Computed values

## bare W(110) versus amorphous SiO2 with 4.1 OH per nm², initial uptake of (2,4-dimethylpentadienyl)(ethylcyclopentadienyl)ruthenium with no inhibitor, precursor at 10 Pa
transition-state theory on optB88-vdW//r2SCAN+rVV10 (no better than guessing on published processes) results
remark: r2SCAN+rVV10 missed its lab check on sticking probabilities; first steps on ideal surfaces, not a film's selectivity; one patch of a glass that a learned potential made; the limits are for a further step that takes 1 s or no time; the slab has a lower form; this approach missed its lab check on selectivity; uptake on SiO2 is rough; uptake on W(110) may be too high
lower bound on the orders of magnitude by which uptake is faster on W(110) than on SiO2 at 150 °C: 0.0
orders of magnitude by which uptake on W(110) is faster than on SiO2 at 150 °C, upper limit: 4.3